First-principles data

Task: estimate the PBEsol result for B2PSb (R3m) (+1.5% biaxial strain in the (0001) plane).
Answer: calculated E_gap 0.38 eV

Q: What does PBE0@PBE give for half-Heusler LiMgSb (on the lattice of LiMgBi)?
A: The calculated Eg^dir is 2.778 eV.